clean Pd(111) surface, surface Pd atom (bonded to H and 9 Pd, and to Ge of the adsorbate; 0.1 Å above the adsorbate-free surface's top heavy atom; one of 3 alike) beside reacted GeH4 (split into GeH (on Pd) and 3 × H (on Pd)), 0.95 nm⁻² coverage
functional: RPBE ΔSCF on r2SCAN+rVV10 geometries
remark: its lab check passed, but had no case like this; other products may be lower
Pd 3d5/2 binding energy (referenced to the Fermi level, calibrated to one measured line): 335.87 eV
Pd 3d5/2 relative binding energy (substrate line set to zero): 0.78 eV